DFT results

According to TASK, the (010) orthorhombic K₂PdS₂ surface in Cmc2₁ (11.5 Å film) has an electron affinity of 2.05 eV.